DFT (r2SCAN) run on amorphous mixed oxide of indium, gallium and zinc in the atomic proportions 2:3:1, O atom (bonded to 3 In and 1 Zn; 3.52 Å from the defect) at an O vacancy (charge +2; the missing O was bonded to 1 In, 1 Ga and 1 Zn; nearest metals Zn at 2.3 Å, In at 2.4 Å, Ga at 2.6 Å, In at 3.0 Å and In at 3.2 Å) (remark: not checked against measurements; a learned potential made the glass; includes a lasting rearrangement of the glass; without the cell's charged background, about 0.2 eV higher per unit of positive charge; with the core hole its sign may differ) finished: initial-state chemical shift of the O 1s binding energy from its mean in the defect-free film = 0.96 eV, defect-induced initial-state shift in the O 1s binding energy of the same atom = 0.46 eV
RPBE//r²SCAN+rVV10 run on ZnF2(101), reaction Zn* + F* + HCl(g) → ZnCl* + HF(g) at a top Zn atom (originally bonded to 5 F), 1.32 nm² cell (remark: not checked against measurements) finished: reaction energy ΔE for taking up the ligand = -0.24 eV
RPBE on r²SCAN+rVV10 geometries run on a shorted capacitor of wurtzite Zn0.67Mg0.33O (0001) between Si-ended NiSi2(111) electrodes, 8 cation planes thick, ordered alloy with zigzag chains of the rarer cation, fluorite-type NiSi2 strained to fit the film, abrupt single-domain model (remark: the same calculation in HSE06 missed its lab check; carriers spilled into the film in r2SCAN+rVV10, so barriers and fields reflect a pinned band edge, not the interface) finished: conduction-band offset from the electrode Fermi level (P away from the interface) = -0.30 eV, Schottky barrier for electrons Φ_Bn (P toward the contact) = -0.32 eV, hole injection barrier at the electrode from which the polarization points away = 2.14 eV, depth of the valence-band maximum below the electrode Fermi level (P toward the interface) = 2.17 eV
LAK on r²SCAN+rVV10 geometries run on Re-doped 2H-WSe2 (P63/mmc) with 2% of W sites substituted (3.2×10²⁰ cm⁻³), bulk layered material, dopants in the neutral charge state, periodically repeated, pristine-host r2SCAN+rVV10 cell, C2v (mm2) point symmetry at the dopant site, without SOC (remark: not checked against measurements; another form is close in energy, and other methods may prefer it) finished: calculated VBM-referenced mean energy of the in-gap impurity band (IB) for majority spin = 0.73 eV, calculated offset from the valence band maximum to the bottom of the majority-spin in-gap dopant band = 0.69 eV, calculated energy above E_v of the top of the majority-spin impurity band in the band gap = 0.75 eV, occupancy of the majority-spin in-gap impurity band = 100 %, degree of localisation on Re of the majority-spin impurity band in the gap = 30 %, weight on the first coordination shell of Re of the majority-spin impurity band (IB) within the bandgap = 13 %
DFT (r2SCAN) run on a-InGaZnO4 (cooling rate 3 K/ps), In atom (with a share of the trapped electrons; neighbours O at 2.22, 2.27, 2.34 and 2.39 Å; H at 2.12 Å; nearest metal In at 2.84 Å; 1.73 Å from the defect) at an O vacancy holding one H (charge -1; as H on metal; the missing O was bonded to 2 In and 2 Zn; nearest metals In at 1.7 Å, Zn at 1.9 Å, In at 2.1 Å, Zn at 2.4 Å and Ga at 3.4 Å) (remark: such values missed their lab check, which had only other elements; a learned potential made the glass; it may ionize in a larger cell; metals trap two of the electrons, and in HSE06 such forms are almost never as stable as charge +1; the sign means little, as η is near 1) finished: ¹¹⁵In quadrupolar coupling constant C_Q = -194 MHz, η (EFG) = 0.92
LAK ΔSCF on r²SCAN geometries run on amorphous In-Ga-Zn oxide (In:Ga:Zn = 4:1:1), Zn atom (neighbours O at 1.87, 1.94, 1.98 and 2.01 Å; nearest metal In at 3.05 Å; 2.19 Å from the defect) at an O vacancy (charge +2; the missing O was bonded to 2 In, 1 Ga and 1 Zn; nearest metals Zn at 2.2 Å, Ga at 2.3 Å, In at 2.5 Å, In at 2.5 Å and Ga at 3.2 Å) (remark: not checked against measurements; a learned potential made the glass; includes a lasting rearrangement of the glass; without the cell's charged background, about 0.2 eV higher per unit of positive charge) finished: core-electron binding energy shift ΔCEBE of Zn 2p from the Zn mean in the defect-free film = -0.09 eV
transition-state theory on r²SCAN+rVV10 with PBEsol's prefactor run on Co/Rh(111) (single adatom, 1.5% biaxial compression) (remark: not checked against measurements; the slab's magnetism may be an artefact; only a scale, as the barrier is under 3 kT) finished: single-path hopping rate in the most favorable direction at 250 °C = 1.9e+11 s⁻¹, single-path hopping rate in the most favorable direction at 400 °C = 3.5e+11 s⁻¹
optB86b-vdW on r²SCAN geometries run on V2N (space group P-31m), dissolved Zn, rich limits set by the pure elements or spontaneous vacancies, ignoring other compounds (remark: not checked against measurements) finished: activation energy for interstitial diffusion at equilibrium under V-rich conditions, referenced to the most stable site = 3.63 eV, activation energy for interstitial diffusion at equilibrium under N-rich conditions, referenced to the most stable site = 5.27 eV